Computed values

Task: estimate the r2SCAN+rVV10 result for one Ar atom in amorphous Ta3N5 (at one cell's lowest site, centred 2.82 Å from the nearest atom of the undisturbed glass, closest contact Ar to N 2.90 Å, at rest) (remark: a learned potential made the glass).
Answer: atoms-in-molecules (AIM) charge on argon -0.03 e, Δr_max of the host atoms 0.08 angstrom and glass strain energy 0.05 eV

Q: What does r2SCAN give for an Arᵢ center in Ni₃Si in No. 221 (another low-energy configuration, substitutional Ar on the Si sublattice with the ejected Si left off-lattice, Ar with 10 Ni and 2 Si neighbors and 0.53 Å from the closest Si site of the perfect crystal)?
A: The partial charge on argon from Bader analysis is -0.24 e and the V_Bader(Ar) is 12.8 Å³.

Task: estimate the r2SCAN+rVV10 result for one Ar atom in GeSe (amorphous) (at rest in the lowest-energy site of one cell, centered 2.74 Å from the nearest atom of the pristine glass, shortest contact Ar–Se 3.34 Å) (remark: a learned potential made the glass).
Answer: atoms-in-molecules (AIM) charge on argon -0.05 e, Δr_max of the host atoms 0.60 angstrom and glass strain energy 0.18 eV

Task: estimate the r2SCAN result for Ar migration by the interstitial mechanism in Ni2Si in Pnma (at rest Ar takes a site of Si and pushes that atom out, at the highest saddle for diffusion along [010], Ar next to 5 Ni and 3 Si, host Ni displaced off the lattice sites).
Answer: partial charge on argon from Bader analysis -0.23 e and V_Bader(Ar) 12.8 Å³

Task: estimate the r2SCAN result for interstitial Ar in IrO2 in P42/mnm (most stable site, Ar next to 6 O and 6 Ir).
Answer: partial charge on argon from Bader analysis 0.05 e and V_Bader(Ar) 12.3 Å³

Task: estimate the r2SCAN+rVV10 result for one Ar atom in silicon-rich hydrogenated amorphous silicon nitride (SiN:H) with 13% H (modelled as Si52N56H16) (at one cell's lowest site, centred 2.11 Å from the nearest atom of the undisturbed glass, closest contact Ar to H 2.38 Å, at rest) (remark: the glass is a bond-switching model).
Answer: atoms-in-molecules (AIM) charge on argon -0.03 e, Δr_max of the host atoms 0.69 angstrom and glass strain energy 0.18 eV